Computed values

DFT-LDA predicts that a coherent, periodic (111) multilayer of perovskite-phase CaTiO₃ and CaZrO₃ (2 and 2 cation planes in turn, stress-free, space group Pc, pseudocubic axes a ≤ b ≤ c, single domain at 0 K and fixed strain) (remark: the same calculation in r2SCAN+rVV10 missed its lab check; r2SCAN+rVV10 overestimates undoped CaTiO3's permittivity) has a smallest eigenvalue of the static dielectric tensor of 57.2, a median eigenvalue of the static permittivity tensor ε_s of 64.4 and a static dielectric constant κ along the highest-permittivity principal axis of 75.4.
DFT-LDA predicts that BaZrO₃ (perovskite, 8 f.u.) with La-for-Ba substitution (×2) and Ba vacancy (×1) (minimum-energy configuration among those sampled, fully optimized, Pm symmetry, a ≤ b ≤ c in pseudocubic notation, monodomain, clamped-cell response at 0 K) (remark: the same calculation in r2SCAN+rVV10 missed its lab check; the cell is polar, so this may be a frozen ferroelectric's response) has a smallest eigenvalue of the static dielectric tensor of 32.8, a median eigenvalue of the static permittivity tensor ε_s of 33.3 and a static dielectric constant κ along the highest-permittivity principal axis of 51.9.
r2SCAN+rVV10 with PBEsol's Born charges and ε∞ predicts that Ca₄Zr₃O₁₀ in the Ruddlesden-Popper structure (single-domain P21/c phase at 0 K, (001) thin film with -2% in-plane biaxial strain, axes as in the undistorted RP cell, a ≤ b, strain held fixed) (remark: not checked against measurements; the Ruddlesden-Popper cell can't hold tilts that may lower it) has a smallest eigenvalue of the static dielectric tensor of 22.8, a median eigenvalue of the static permittivity tensor ε_s of 26.8 and a static dielectric constant κ along the highest-permittivity principal axis of 35.6.
r2SCAN+rVV10 with PBEsol's Born charges and ε∞ predicts that a rutile TiO₂ supercell (16 formula units) with 1 Lu substituting for Ti and 1 F for O (single-domain Cm phase, lowest-energy configuration sampled, clamped at its stress-free lattice, 0 K, parent rutile axes ordered a ≤ b) (remark: this method missed its lab check; the rutile cell can't hold a distortion that may lower it; a very soft mode makes the permittivity uncertain along one axis; functionals disagree over twofold along one direction; the cell is polar, so this may be a frozen ferroelectric's response; undoped rutile TiO2 comes out much too soft) has a smallest eigenvalue of the static dielectric tensor of 263, a median eigenvalue of the static permittivity tensor ε_s of 408 and a static dielectric constant κ along the highest-permittivity principal axis of 1020.
DFT-LDA gives Cd-doped SrZrO₃ perovskite (1 Cd replacing Sr per 8 f.u.) (stress-free cell, Pm, pseudocubic setting a ≤ b ≤ c, monodomain state at 0 K, mechanically clamped) (remark: the same calculation in r2SCAN+rVV10 missed its lab check; the cell is polar, so this may be a frozen ferroelectric's response) a smallest eigenvalue of the static dielectric tensor of 30.6, a median eigenvalue of the static permittivity tensor ε_s of 33.7 and a static dielectric constant κ along the highest-permittivity principal axis of 34.4.
GGA-PBEsol predicts that a rutile TiO₂ supercell (16 formula units) with 1 V substituting for Ti and 1 N for O (single-domain Cm phase, lowest-energy configuration sampled, clamped at its stress-free lattice, 0 K, parent rutile axes ordered a ≤ b) (remark: the same calculation in r2SCAN+rVV10 missed its lab check; the cell is polar, so this may be a frozen ferroelectric's response; undoped rutile TiO2 comes out much too soft) has a smallest eigenvalue of the static dielectric tensor of 169, a median eigenvalue of the static permittivity tensor ε_s of 215 and a static dielectric constant κ along the highest-permittivity principal axis of 317.
GGA-PBEsol gives Sr₅Ti₄O₁₃ (Ruddlesden–Popper) with 2 Al-for-Ti substitution(s) and 1 O vacancy per 2 f.u. (lowest-energy ordering found, zero-stress cell, space group C2, in-plane axes of the ideal RP cell labeled a ≤ b, single domain at 0 K under fixed strain) (remark: the same calculation in r2SCAN+rVV10 missed its lab check; the cell is polar, so this may be a frozen ferroelectric's response) a smallest eigenvalue of the static dielectric tensor of 32.4, a median eigenvalue of the static permittivity tensor ε_s of 127 and a static dielectric constant κ along the highest-permittivity principal axis of 136.
DFT-LDA gives Ca-alloyed rock-salt BaO containing 1 Ca in place of Ba per 16 formula units (unstressed R3m cell, pseudocubic setting a ≤ b ≤ c, monodomain, constant strain, 0 K) (remark: the same calculation in r2SCAN+rVV10 missed its lab check; the cell is polar, so this may be a frozen ferroelectric's response) a smallest eigenvalue of the static dielectric tensor of 54.2, a median eigenvalue of the static permittivity tensor ε_s of 63.1 and a static dielectric constant κ along the highest-permittivity principal axis of 63.1.
r2SCAN+rVV10 with PBEsol's Born charges and ε∞ predicts that rutile TiO2 with 1 Ce for Ti in 16 formula units (stress-free, space group Cm, the ideal rutile cell's axes a ≤ b, single domain at 0 K and fixed strain) (remark: this method missed its lab check; the rutile cell can't hold a distortion that may lower it; functionals disagree over twofold along one direction; functionals disagree on how polar it is; the cell is polar, so this may be a frozen ferroelectric's response; undoped rutile TiO2 comes out much too soft) has a smallest eigenvalue of the static dielectric tensor of 186, a median eigenvalue of the static permittivity tensor ε_s of 294 and a static dielectric constant κ along the highest-permittivity principal axis of 1470.
r2SCAN+rVV10 with PBEsol's Born charges and ε∞ predicts that TiO₂ in the rutile structure with Ti partially replaced by Nd and Ta (1 and 1, respectively, in 16 formula units) (single-domain Cm phase, lowest-energy configuration sampled, clamped at its stress-free lattice, 0 K, parent rutile axes ordered a ≤ b) (remark: this method missed its lab check; the rutile cell is partly reconstructed; the rutile cell can't hold a distortion that may lower it; the cell is polar, so this may be a frozen ferroelectric's response; undoped rutile TiO2 comes out much too soft) has a smallest eigenvalue of the static dielectric tensor of 139, a median eigenvalue of the static permittivity tensor ε_s of 212 and a static dielectric constant κ along the highest-permittivity principal axis of 277.
GGA-PBEsol gives Cd-alloyed rock-salt MgO containing 8 Cd in place of Mg per 16 formula units (one SQS supercell relaxed to zero stress, P1 symmetry, a_pc ≤ b_pc ≤ c_pc, monodomain, fixed-strain response at T = 0 K) (remark: the same calculation in r2SCAN+rVV10 missed its lab check; the gap is narrow, which makes responses unsure; r2SCAN+rVV10 misses the rise in permittivity seen in real (Be,Mg)O films) a smallest eigenvalue of the static dielectric tensor of 20.9, a median eigenvalue of the static permittivity tensor ε_s of 23.6 and a static dielectric constant κ along the highest-permittivity principal axis of 27.9.
r2SCAN+rVV10 with PBEsol's Born charges and ε∞ gives perovskite BaTiO3 with 1 Y for Ti and 1 F for O in 8 formula units (lowest arrangement found, stress-free, space group P1, pseudocubic axes a ≤ b ≤ c, single domain at 0 K and fixed strain) (remark: this method missed its lab check; the cell is polar, so this may be a frozen ferroelectric's response) a smallest eigenvalue of the static dielectric tensor of 22.6.
DFT-LDA gives perovskite BaTiO₃ with 1 Al and 1 Nb both substituting for Ti per 8 formula units (T = 0 K, single domain, strain fixed at the zero-stress geometry, most favorable configuration found, SG Cm, pseudocubic a ≤ b ≤ c) (remark: the same calculation in r2SCAN+rVV10 missed its lab check; the cell is polar, so this may be a frozen ferroelectric's response) a smallest eigenvalue of the static dielectric tensor of 71.5, a median eigenvalue of the static permittivity tensor ε_s of 104 and a static dielectric constant κ along the highest-permittivity principal axis of 109.
GGA-PBEsol gives a (110) superlattice of perovskite BaTiO3 and BaSnO3 (3 and 1 cation planes in turn, stress-free, space group Pmm2, pseudocubic axes a ≤ b, single domain at 0 K and fixed strain) (remark: the same calculation in r2SCAN+rVV10 missed its lab check; the cell is polar, so this may be a frozen ferroelectric's response) a smallest eigenvalue of the static dielectric tensor of 23.8, a median eigenvalue of the static permittivity tensor ε_s of 72.7 and a static dielectric constant κ along the highest-permittivity principal axis of 176.
r2SCAN+rVV10 with PBEsol's Born charges and ε∞ gives perovskite GdScO3 ((111) film at -2% biaxial strain, space group P21/c, pseudocubic axes a ≤ b ≤ c, single domain at 0 K and fixed strain) (remark: not checked against measurements) a smallest eigenvalue of the static dielectric tensor of 20.6, a median eigenvalue of the static permittivity tensor ε_s of 25.1 and a static dielectric constant κ along the highest-permittivity principal axis of 26.4.
DFT-LDA gives the 8-formula-unit perovskite CaTiO₃ cell containing 1 In in place of Ti and 1 H on interstitial sites (lowest-energy config. found, stress = 0, SG P1, pseudocubic a ≤ b ≤ c, single domain, 0 K, const. strain) (remark: the same calculation in r2SCAN+rVV10 missed its lab check; the cell is polar, so this may be a frozen ferroelectric's response; r2SCAN+rVV10 overestimates undoped CaTiO3's permittivity) a smallest eigenvalue of the static dielectric tensor of 66.0, a median eigenvalue of the static permittivity tensor ε_s of 93.8 and a static dielectric constant κ along the highest-permittivity principal axis of 148.
GGA-PBEsol predicts that a rutile TiO₂ supercell (16 formula units) with 1 B substituting for Ti and 1 F for O (most stable of the configurations considered, sp. gr. P1, a ≤ b (ideal rutile axes), single domain at 0 K, cell fixed at its stress-free shape and volume) (remark: the same calculation in r2SCAN+rVV10 missed its lab check; the rutile cell can't hold a distortion that may lower it; the cell is polar, so this may be a frozen ferroelectric's response; undoped rutile TiO2 comes out much too soft) has a smallest eigenvalue of the static dielectric tensor of 125, a median eigenvalue of the static permittivity tensor ε_s of 134 and a static dielectric constant κ along the highest-permittivity principal axis of 246.